{"compound": "orthorhombic Nb-Mo-Ru compound Nb₄Mo₃Ru(011) slab", "space_group": "Pmmm", "system": "top layer half a plane of NbRu, then NbMo", "method": "DFT (r2SCAN)", "surface energy [J/m2]": 3.15}
{"compound": "orthorhombic La-Zn-Al compound LaZn₂Al(001) slab", "space_group": "Cmcm", "system": "top layer Zn, then LaAl", "method": "DFT (r2SCAN)", "work function [eV]": 3.84}
{"compound": "monoclinic ZrO₂", "space_group": "P2₁/c", "system": "yttrium–carbon complex (Y_{Zr}–C_{O})", "method": "DFT (r2SCAN)", "metastable transition level above valence band (+4/+3) [eV]": 1.12, "metastable transition level above valence band (+2/+1) [eV]": 2.55, "metastable transition level above valence band (+1/0) [eV]": 2.30, "metastable transition level above valence band (-1/-2) [eV]": 2.53, "metastable transition level above valence band (-2/-3) [eV]": 2.63}
{"compound": "Si2N2O", "space_group": "Cmc21", "system": "Cu migration by the interstitial mechanism, orthorhombic, charge +1", "method": "DFT (r2SCAN)", "migration barrier (along [0 0 1]) [eV]": 0.24}
{"compound": "tetragonal Sr₆Al₇O₁₆F", "space_group": "I4̄2d", "system": "fluorine-on-oxygen antisite, Wyckoff 16e, x = 0.07, y = 0.19, z = 0.31", "method": "r2SCAN with HSE06 band edges", "transition level above valence band (+1/-1) [eV]": 4.89, "transition level below conduction band (+1/-1) [eV]": 0.38}
{"compound": "orthorhombic mercury cadmium telluride (HgCd₂Te₃)", "space_group": "Cmc2₁", "system": "interstitial hydrogen", "method": "r2SCAN+rVV10 with HSE06 band edges", "remark": "further charges may be stable", "transition level above valence band (+1/-1) [eV]": 0.99, "transition level below conduction band (+1/-1) [eV]": 0.07}
{"compound": "tetragonal BaO₂", "system": "barium vacancy (V_{Ba}) diffusion, ion charge: 2, path: the easiest", "method": "HSE06 on a learned potential's paths", "migration barrier [eV]": 1.08}
{"compound": "C15 ZrCo2", "space_group": "Fd-3m", "system": "(100) surface, ending in 2 Co over Zr", "method": "DFT (r2SCAN)", "work function [eV]": 4.12}
{"compound": "monoclinic Ge₂SiAs₃", "space_group": "C2/m", "method": "r2SCAN+rVV10", "exfoliation energy [meV/Å²]": 18.0, "exfoliation energy [meV/atom]": 61, "layer ionisation energy [eV]": 5.58, "layer electron affinity [eV]": 3.73}
{"compound": "Si", "system": "tin–germanium complex (Sn_{Si}–Ge_{Si})", "method": "hybrid DFT (HSE06)", "binding energy (positive if they attract) (Fermi level at the valence band's top) [eV]": 0.01, "binding energy (positive if they attract) (Fermi level at mid-gap) [eV]": 0.01, "binding energy (positive if they attract) (Fermi level at the conduction band's bottom) [eV]": 0.01, "binding energy (positive if they attract) (between neutral defects) [eV]": 0.01}
{"compound": "Mg3ZnO4", "space_group": "Pmmm", "system": "Li on Mg's site, site 1a at 0 0 0, in the growth that favours it most", "method": "r2SCAN with HSE06 band edges", "remark": "further charges may be stable", "formation energy with Fermi level at valence band top (charge 0) [eV]": 1.10, "formation energy with Fermi level at valence band top (charge -1) [eV]": 1.89}
{"compound": "cubic V-Co-Ga compound V₆CoGa(110) slab", "space_group": "Pm3̄", "system": "top layer 2 V, then 2 V and 2 V", "method": "DFT (r2SCAN)", "work function [eV]": 3.89}
{"compound": "tetragonal barium palladium germanide (BaPdGe₃)", "space_group": "I4mm", "system": "(001) facet, top layer half a plane of Ba, then Pd", "method": "DFT (r2SCAN)", "work function [eV]": 1.63}
{"compound": "BaBe2Si2O7", "space_group": "Pmn21", "system": "K on Ba's site", "method": "r2SCAN with HSE06 band edges", "remark": "further charges may be stable", "emission width at 300 K (electron capture at charge 0) [eV]": 0.85}
{"compound": "Al₀.₇₅₄In₀.₂₄₆P", "space_group": "F4̄3m", "system": "randomly mixed alloy", "method": "hybrid DFT (HSE06)", "theoretical band gap with spin-orbit coupling [eV]": 2.26, "least direct gap at the points calculated [eV]": 3.33, "theoretical gap bowing [eV]": 0.13}
{"compound": "2-MnP₄(101̄) slab", "space_group": "P1̄", "system": "top layer P, then P and Mn, from the bulk band edges", "method": "hybrid DFT (HSE06)", "electron affinity [eV]": 4.53}
{"compound": "α-Al₂O₃", "system": "zinc–hafnium complex (Zn_{Al}–Hf_{Al})", "method": "DFT (r2SCAN)", "transition level above valence band (+2/+1) [eV]": -0.24, "transition level above valence band (+1/0) [eV]": 0.16, "transition level above valence band (0/-1) [eV]": 6.50}
{"compound": "BaRu4Sb12", "space_group": "Im-3", "system": "(211) surface, ending in Sb over Sb and Sb", "method": "DFT (r2SCAN)", "work function [eV]": 4.60}
{"compound": "cubic lutetium oxide (Lu₂O₃)", "space_group": "Ia3̄", "system": "fluorine on the oxygen site, defect formation energy minimized over growth conditions", "method": "r2SCAN with HSE06 band edges", "remark": "further charges may be stable", "formation energy with Fermi level at valence band top (charge +1) [eV]": -4.04, "formation energy with Fermi level at valence band top (charge -1) [eV]": 6.51}
{"compound": "cubic rhodium zinc germanide (Rh₂ZnGe)", "space_group": "Fm3̄m", "system": "(111) facet, top layer half a plane of Zn, then Rh", "method": "DFT (r2SCAN)", "work function [eV]": 4.23}
{"compound": "tetragonal ordered Cd₀.₅Zn₀.₅GeP₂", "space_group": "I4̄", "system": "germanium vacancy, 2d site at (0, 0.5, 0.75)", "method": "r2SCAN with HSE06 band edges", "unpaired electrons (charge +2)": 0.00, "unpaired electrons (charge 0)": 0.00, "unpaired electrons (charge -2)": 0.00, "unpaired electrons (charge -3)": 1, "unpaired electrons (charge -4)": 0.00}
{"compound": "sodium iodide (NaI)", "system": "Schottky defect, rock-salt", "method": "RPA+ on r2SCAN's orbitals", "formation energy (far apart and fully charged) [eV]": 1.77}
{"compound": "MgZrIrIn", "space_group": "F-43m", "system": "self-trapped hole", "method": "DFT (r2SCAN)", "remark": "no self-trapped carrier was found", "trapping energy [eV]": 0.00}
{"compound": "GaSb", "system": "H migration by the interstitial mechanism, zinc-blende, charge -1", "method": "RPA+ on HSE06's orbitals", "migration barrier (in all three dimensions) [eV]": 0.97}